With AM05, we obtain for fluorite-type cobalt disilicide (#225) ((001) in-plane biaxial strain of -3%) a lowest q = 0 optical phonon frequency ν_opt (minus sign if imaginary) of 327.4 cm^-1.